DFT (r2SCAN) gives LiMg7Fe8Ge8 (#99) an incompressibility of 71 GPa. DFT (r2SCAN) predicts that GaGe2As (Pmn21) has an incompressibility of 70 GPa. r²SCAN+U gives Ba6Ni3Sc2IrO18 (#156) an incompressibility of 130 GPa. r²SCAN+rVV10 predicts that AgZn2InSe4 (P-3m1) has an incompressibility of 68 GPa. DFT (r2SCAN) gives CoNi2B2 (#12) an incompressibility of 264 GPa. DFT (r2SCAN) gives Fe3GaN4 (#121) an incompressibility of 176 GPa. r²SCAN+rVV10 gives Y2GeS (#166) an incompressibility of 77 GPa. r²SCAN+U gives LuNiO2 (#193) an incompressibility of 135 GPa. r²SCAN+U predicts that KMnO2 (#63) has an incompressibility of 41 GPa. DFT (r2SCAN) gives Dy2MoO5 (#12) an incompressibility of 179 GPa. DFT (r2SCAN) gives CoPd5Ge3 (#38) an incompressibility of 155 GPa. DFT (r2SCAN) gives LiBeP (#194) an incompressibility of 59 GPa.